First-principles data

alpha-ThSi2-type LaSi2
functional: DFT-PBEsol
(ρλ)_c: 11.73 10⁻¹⁶ Ω m²